Calculated properties

GGA-PBEsol run on GeHfO6Zn2 [No. 146], -0.8% biaxial strain in the (0001) plane finished: volume per atom = 10.6 Å3/atom